First-principles data

We ran HSE06 on CsScH2As2O8 [P21/c] and found that its calculated band gap E_g is 6.0 eV.